Computed values

crystal & space group & functional & bulk modulus [GPa] \\
\hline
Mg2Pd2In & P4/mbm & r2SCAN & 87 \\
ScPSe$_4$ & C2/m & r2SCAN+rVV10 & 24 \\
BiCuPdSe3 & P212121 & r2SCAN & 47 \\
GaCu$_3$BaS$_4$ & P3$_2$21 & r2SCAN & 71 \\
BaHCl & P4/nmm & r2SCAN & 36 \\
half-Heusler HfRhAs & F-43m & r2SCAN & 165 \\
GaY$_4$Si$_3$ & Pmm2 & r2SCAN & 88 \\
Al$_9$CaSr$_4$ & R-3m & r2SCAN & 46 \\
Sr2Rh2Al & Immm & r2SCAN & 59 \\
RuPdF$_6$ & P-31c & r2SCAN & 48 \\
ZnNiLa & C2/m & r2SCAN & 70 \\
Pd$_2$CaP$_2$ & I4/mmm & r2SCAN & 122 \\
SnAl$_4$Ag$_3$Ca$_2$ & P-4m2 & r2SCAN & 67 \\
PtNi$_4$ & I4/m & r2SCAN & 224 \\
IrZn13 & C2/m & r2SCAN & 109 \\
Pt$_4$Pd$_4$Fe & I4/mmm & r2SCAN & 219 \\
Sc6NiP2 & P-62m & r2SCAN & 92 \\
In$_2$Pd$_4$La & I4/mmm & r2SCAN & 117 \\
ZnNiNb$_2$ & P4/mmm & r2SCAN & 174 \\
RuTaBaAs$_2$ & I-4m2 & r2SCAN & 87 \\
manganese(II) metaphosphate & C2/c & r2SCAN+U & 77 \\
Ga$_3$Ir$_2$Ti$_3$ & P-62m & r2SCAN & 163 \\
C$_{10}$H$_6$Ag$_2$N$_{10}$O$_6$ & C2/c & r2SCAN+rVV10 & 26 \\
MnYGeO$_5$ & P-1 & r2SCAN+U & 143 \\